DFT results

[DFT-PBEsol] Au3 In1 (Pmmn): D_calc = 16.36 g/cm³, mean nearest-neighbour (NN) spacing = 2.895 Å, average bond length from In to its 12 closest atoms = 2.937 Å